Computed values

## Te-doped AlN (P63mc, 6.25% of N sites substituted, 3.0×10²¹ cm⁻³), periodic neutral impurities, r2SCAN lattice of the undoped host, spin-orbit coupling neglected
TASK on r2SCAN geometries results
remark: not checked against measurements; the structure may be peculiar to so small a cell
calculated average energy of the lowest minority-spin dopant band in the gap above the VB edge: 0.30 eV
calculated onset of the lowest minority-spin impurity band in the gap relative to E<sub>VBM</sub>: -0.07 eV
calculated maximum energy of the lowest minority-spin defect band in the gap above the valence band edge: 1.43 eV
electron occupation of the lowest spin-down (minority) impurity band in the gap: 100 %
fraction on Te of the lowest minority-spin impurity band in the gap: 43 %
projection of the lowest minority-spin in-gap impurity band onto the atoms adjacent to Te: 8 %

## Si3Ge (P-4m2) with Cd on 6.25% of the Ge sites (7.5×10²⁰ cm⁻³), ordered alloy, periodic array of neutral dopants, at the undoped r2SCAN lattice, no spin-orbit coupling
HSE06 on r2SCAN geometries results
remark: not checked against measurements; its carriers are neither clearly free nor bound; the valence band edge is ill-defined
calculated average energy of the lowest minority-spin dopant band in the gap above the VB edge: 0.14 eV
calculated onset of the lowest minority-spin impurity band in the gap relative to E<sub>VBM</sub>: 0.02 eV
calculated maximum energy of the lowest minority-spin defect band in the gap above the valence band edge: 0.54 eV
electron occupation of the lowest spin-down (minority) impurity band in the gap: 58 %
fraction on Cd of the lowest minority-spin impurity band in the gap: 17 %
projection of the lowest minority-spin in-gap impurity band onto the atoms adjacent to Cd: 28 %

## 4H-SiC (P63mc) with O on 2.78% of the Si sites (1.3×10²¹ cm⁻³), periodic array of neutral dopants, site beside 4 C (hexagonal), at the undoped r2SCAN lattice, site symmetry m, no spin-orbit coupling
HSE06 on r2SCAN geometries results
remark: not checked against measurements; another form is close in energy, and other methods may prefer it
calculated average energy of the lowest minority-spin dopant band in the gap above the VB edge: 2.20 eV
calculated onset of the lowest minority-spin impurity band in the gap relative to E<sub>VBM</sub>: 1.74 eV
calculated maximum energy of the lowest minority-spin defect band in the gap above the valence band edge: 2.50 eV
electron occupation of the lowest spin-down (minority) impurity band in the gap: 0.0 %
fraction on O of the lowest minority-spin impurity band in the gap: 10 %
projection of the lowest minority-spin in-gap impurity band onto the atoms adjacent to O: 47 %